{"formula": "alpha-quartz silica", "case": "complex of an O vacancy and a C-on-Si substitution (V_{O}–C_{Si}), charge +2, atom: O with 3 Si at 1.77 to 1.81 Å, 1.8 Å from the defect", "xc": "HSE06 ΔSCF on r2SCAN geometries", "remark": "such values missed their lab check; an unsure alignment", "core-level O 1s binding-energy shift (relative to the perfect crystal) [eV]": 3.55}
{"formula": "amorphous InGaZnO4 generated with a cooling rate of 3 K/ps", "case": "O atom (of a hydroxyl; neighbours In at 2.17 Å (which has 6 O), In at 2.18 Å (6 O), In at 2.37 Å (4 O); H at 0.990 Å; 0.99 Å from the defect) at interstitial H (charge -1; as a hydroxyl; nearest metals Zn at 2.2 Å, In at 2.6 Å, Ga at 2.6 Å, In at 2.7 Å and In at 2.8 Å)", "xc": "r2SCAN ΔSCF", "remark": "a learned potential made the glass; metals trap two of the electrons, and in HSE06 such forms are almost never as stable as charge +1; includes a lasting rearrangement of the glass; without the cell's charged background, about 0.2 eV higher per unit of positive charge", "core-level O 1s binding-energy shift (relative to its element's mean in the defect-free film) [eV]": 1.20}
{"formula": "SiO2 film on the Si(001) substrate in model 4", "case": "O atom (bonded to 2 Si at 1.64 Å with an angle of 130°; 3.6 Å from the defect's centre; 1.2 Å into the amorphous SiO2 from the interface) at a Si dangling bond (backed by three Si, a model of the Pb1 centre) (charge 0; spin moment 1 μB; 0.8 Å into the Si from the interface) in a stack", "xc": "r2SCAN ΔSCF on HSE06 geometries", "remark": "atoms' shifts narrowly missed their lab check; one small model of the interface; the mean of any spin-split line", "core-level O 1s binding-energy shift (relative to the same atom without the defect) [eV]": -0.02}
{"formula": "a-ZrO2 on a-Al2O3", "case": "O atom (bonded to 3 Zr at 2.06 to 2.12 Å; 4.9 Å from the defect's centre; 4.0 Å into the amorphous ZrO2 from the interface) at an O vacancy (charge 0; 0.3 Å into the amorphous Al2O3 from the interface) in a stack", "xc": "HSE06 ΔSCF", "remark": "atoms' shifts narrowly missed their lab check; one small model of the interface", "core-level O 1s binding-energy shift (relative to the mean line inside the amorphous ZrO2 without the defect) [eV]": -0.22}
{"formula": "amorphous oxide of In and Zn in the atomic ratio 1:5", "case": "O atom (neighbours Zn at 1.97 Å (which has 4 O), Zn at 2.04 Å (4 O), Zn at 2.11 Å (4 O), In at 2.11 Å (5 O)), defect-free, melt-quenched sample 2", "xc": "LAK ΔSCF on r2SCAN geometries", "remark": "not checked against measurements; a learned potential made the glass", "core-level O 1s binding-energy shift (relative to its element's mean in the defect-free film) [eV]": 0.59}
{"formula": "α-alumina", "sg": "No. 167", "case": "complex of H in an interstitial position and an O vacancy (H_{i}–V_{O}), charge -1, atom: O with 3 Al at 1.79 to 1.89 Å, 3.9 Å from the defect", "xc": "PBEsol ΔSCF on r2SCAN geometries", "remark": "such values missed their lab check", "core-level O 1s binding-energy shift (relative to the perfect crystal) [eV]": -1.06}
{"formula": "amorphous InGaZnO_x (In/Ga/Zn molar ratio 2/2/1)", "case": "O atom (neighbours Ga at 1.81 Å (which has 4 O), Ga at 1.84 Å (4 O), In at 2.20 Å (6 O); 2.38 Å from the defect) at interstitial H (charge -1; as H on metal; nearest metals In at 1.7 Å, Ga at 2.5 Å, Ga at 2.6 Å, Ga at 3.3 Å and Ga at 3.3 Å)", "xc": "r2SCAN ΔSCF", "remark": "not checked against measurements; a learned potential made the glass; the structure isn't a minimum in HSE06; usually not the lowest form at this charge; without the cell's charged background, about 0.2 eV higher per unit of positive charge", "core-level O 1s binding-energy shift (relative to its element's mean in the defect-free film) [eV]": -0.01}
{"formula": "amorphous InGaZnO_x (In/Ga/Zn molar ratio 3/1/2)", "case": "O atom (neighbours Zn at 1.97 Å (which has 4 O), Zn at 1.99 Å (5 O), Zn at 2.00 Å (4 O), Ga at 2.04 Å (5 O)), defect-free, melt-quenched sample 2", "xc": "HSE06 ΔSCF on r2SCAN geometries", "remark": "not checked against measurements; a learned potential made the glass", "core-level O 1s binding-energy shift (relative to its element's mean in the defect-free film) [eV]": -0.65}
{"formula": "clean (110) surface of tungsten", "case": "O atom (in CO; bonded to C) of reacted tricarbonyl(2,3-dimethylbutadiene)ruthenium (split into C8H10O2Ru (on W) and CO (on W)), adsorbate coverage of 0.88 per nm²", "xc": "PBEsol ΔSCF on r2SCAN+rVV10 geometries", "remark": "not checked against measurements; other products may be lower", "core-level O 1s binding-energy shift (relative to O bonded to C in gaseous Ru(dmbd)(CO)3, after adding the adsorbate-free surface's work function) [eV]": -3.14}
{"formula": "HfZrO4", "sg": "Pc", "case": "F on O's site, polar orthorhombic phase, Hf and Zr in alternate (001) planes, charge -1, on the O site with 2 Zr at 2.03 to 2.16 Å and 1 Hf at 2.13 Å, atom: O with 2 Zr at 2.08 to 2.21 Å, 2 Hf at 2.10 to 2.61 Å, 1 F at 2.44 Å and 2 O at 2.49 to 2.57 Å, 2.4 Å from the defect", "xc": "PBEsol ΔSCF on r2SCAN geometries", "remark": "such values missed their lab check", "core-level O 1s binding-energy shift (relative to the same site in the perfect crystal) [eV]": -0.14, "core-level O 1s binding-energy shift (relative to the mean over O's sites in the perfect crystal) [eV]": -0.36}
{"formula": "amorphous In-Ga-Zn oxide (In:Ga:Zn = 1:1:2)", "case": "O atom (neighbours Ga at 1.89 Å (which has 5 O), Zn at 1.97 Å (4 O), Zn at 2.08 Å (5 O), In at 2.18 Å (5 O)), defect-free, quenched sample 4", "xc": "LAK ΔSCF on r2SCAN geometries", "remark": "not checked against measurements; a learned potential made the glass", "core-level O 1s binding-energy shift (relative to its element's mean in the defect-free film) [eV]": -0.62}
{"formula": "amorphous In-Ga-Zn oxide (In:Ga:Zn = 2:1:1)", "case": "O atom (neighbours Zn at 1.91 Å (which has 4 O), In at 2.09 Å (5 O), In at 2.16 Å (6 O), Ga at 2.31 Å (4 O); 2.34 Å from the defect) at an O vacancy (charge 0; the missing O was bonded to 1 In, 1 Ga and 2 Zn; nearest metals In at 1.5 Å, Ga at 1.8 Å, Zn at 1.8 Å, Zn at 2.8 Å and Ga at 3.7 Å)", "xc": "HSE06 ΔSCF on r2SCAN geometries", "remark": "not checked against measurements; a learned potential made the glass", "core-level O 1s binding-energy shift (relative to its element's mean in the defect-free film) [eV]": 0.02}
{"formula": "bare m-HfO2(-111) surface", "case": "O atom (bonded to H and C, and to Hf of the surface; donating an H bond to O) of intact adsorbed EtOH, adsorbate coverage of 0.76 per nm²", "xc": "PBEsol ΔSCF on r2SCAN+rVV10 geometries", "remark": "not checked against measurements", "core-level O 1s binding-energy shift (relative to O bonded to H and C in gaseous EtOH) [eV]": -1.02}
{"formula": "c-indium oxide", "case": "Li-on-In substitution (Li_{In}), charge 0, on the In site with 6 O at 2.13 to 2.23 Å, atom: O with 1 O at 1.51 Å, 1 Li at 2.10 Å and 2 In at 2.32 to 2.36 Å, 2.1 Å from the defect", "xc": "HSE06 ΔSCF on r2SCAN geometries", "remark": "such values missed their lab check", "core-level O 1s binding-energy shift (relative to the perfect crystal) [eV]": 1.87}
{"formula": "SiO2/strained-Si0.75Ge0.25(001) (in-plane lattice constant of Si)", "case": "O atom (bonded to 2 Si at 1.61 to 1.62 Å with an angle of 157°; 4.7 Å into the amorphous SiO2 from the interface) in a stack", "xc": "PBEsol ΔSCF on HSE06 geometries", "remark": "atoms' shifts narrowly missed their lab check; one small model of the interface; the alloy is an ordered stand-in", "core-level O 1s binding-energy shift (relative to the mean line inside the amorphous SiO2) [eV]": 0.13, "initial-state part of the O 1s shift (relative to the mean line inside the amorphous SiO2) [eV]": 0.18, "final-state (screening) part of the O 1s shift (relative to the mean line inside the amorphous SiO2) [eV]": -0.05}
{"formula": "clean (110) surface of tantalum", "case": "O atom (bonded to H and C, and to 2 Ta of the surface) of intact adsorbed MeOH, adsorbate coverage of 0.81 per nm²", "xc": "PBEsol ΔSCF on r2SCAN+rVV10 geometries", "remark": "not checked against measurements; at best metastable, as a reacted form is lower", "core-level O 1s binding-energy shift (relative to O bonded to H and C in gaseous MeOH, after adding the adsorbate-free surface's work function) [eV]": -0.43}
{"formula": "a-HfO2 on a-SiO2", "case": "O atom (bonded to 3 Hf at 1.92 to 2.13 Å; 3.9 Å from the defect's centre; 3.2 Å into the amorphous HfO2 from the interface) at an O vacancy (charge +2; 5.5 Å into the amorphous HfO2 from the interface) in a stack", "xc": "HSE06 ΔSCF", "remark": "atoms' shifts narrowly missed their lab check; one small model of the interface", "core-level O 1s binding-energy shift (relative to the same atom without the defect) [eV]": 0.69}
{"formula": "amorphous oxide of In and Zn in the atomic ratio 5:1", "case": "O atom (neighbours Zn at 1.98 Å (which has 4 O), In at 2.09 Å (6 O), In at 2.14 Å (4 O), In at 2.58 Å (5 O); 3.72 Å from the defect) at an O vacancy holding two H (charge 0; as two H on metals; the missing O was bonded to 4 In and 1 Zn; nearest metals Zn at 1.7 Å, In at 2.4 Å, In at 2.6 Å, In at 2.7 Å and In at 2.7 Å)", "xc": "HSE06 ΔSCF on r2SCAN geometries", "remark": "not checked against measurements; a learned potential made the glass", "core-level O 1s binding-energy shift (relative to its element's mean in the defect-free film) [eV]": 0.01}
{"formula": "pristine NiSi(010) in the Pnma setting with b as the smallest lattice parameter", "case": "O atom (bonded to N, and to Si of the surface) of intact adsorbed Co(CO)3(NO), adsorbate coverage of 0.89 per nm²", "xc": "RPBE ΔSCF on r2SCAN+rVV10 geometries", "remark": "not checked against measurements; the thin slab distorts; the surface is metastable, as it has a lower form; partly dissociated, with a bond stretched by over 18%; a bond of the surface opens", "core-level O 1s binding-energy shift (relative to O bonded to N in gaseous Co(CO)3(NO), after adding the adsorbate-free surface's work function) [eV]": -4.50}
{"formula": "amorphous oxide of In and Ga in the atomic ratio 3:1", "case": "O atom (of a hydroxyl; neighbours In at 2.10 Å (which has 5 O), In at 2.24 Å (6 O); H at 0.982 Å; 0.98 Å from the defect) at interstitial H (charge -1; as a hydroxyl; nearest metals In at 2.5 Å, In at 2.5 Å, In at 2.8 Å, In at 3.0 Å and In at 3.1 Å)", "xc": "HSE06 ΔSCF on r2SCAN geometries", "remark": "a learned potential made the glass; it may ionize in a larger cell; metals trap two of the electrons, and in HSE06 such forms are almost never as stable as charge +1; includes a lasting rearrangement of the glass; without the cell's charged background, about 0.2 eV higher per unit of positive charge", "core-level O 1s binding-energy shift (relative to its element's mean in the defect-free film) [eV]": 0.53}
{"formula": "amorphous oxide of In and Zn in the atomic ratio 2:1", "case": "O atom (neighbours Zn at 1.98 Å (which has 3 O), Zn at 2.09 Å (5 O), In at 2.20 Å (6 O), In at 2.23 Å (5 O); 2.45 Å from the defect) at an O vacancy (charge 0; the missing O was bonded to 3 In and 1 Zn; nearest metals In at 1.7 Å, Zn at 1.8 Å, In at 2.2 Å, In at 3.0 Å and In at 3.3 Å)", "xc": "LAK ΔSCF on r2SCAN geometries", "remark": "not checked against measurements; a learned potential made the glass; it may ionize in a larger cell", "core-level O 1s binding-energy shift (relative to its element's mean in the defect-free film) [eV]": -0.20}
{"formula": "GeO2 on Ge(001)", "case": "O atom (bonded to 2 Ge at 1.74 to 1.77 Å with an angle of 118°; 4.0 Å into the amorphous GeO2 from the interface) in a stack", "xc": "HSE06 ΔSCF", "remark": "atoms' shifts narrowly missed their lab check; one small model of the interface", "core-level O 1s binding-energy shift (relative to the mean line inside the amorphous GeO2) [eV]": -0.15}
{"formula": "zincite (zinc oxide)", "case": "Ge-on-Zn substitution (Ge_{Zn}), charge +2, atom: O with 1 Ge at 1.79 Å and 3 Zn at 2.11 to 2.13 Å, 1.8 Å from the defect", "xc": "PBEsol ΔSCF on r2SCAN geometries", "remark": "such values missed their lab check", "core-level O 1s binding-energy shift (relative to the perfect crystal) [eV]": 1.91}
{"formula": "bare Ru(0001)", "case": "O atom (bonded to C, and to 2 Ru of the surface) of intact adsorbed butanal, coverage 0.99 per nm²", "xc": "RPBE ΔSCF on r2SCAN+rVV10 geometries", "remark": "not checked against measurements", "core-level O 1s binding-energy shift (relative to O bonded to C in gaseous butanal, after adding the adsorbate-free surface's work function) [eV]": -2.37}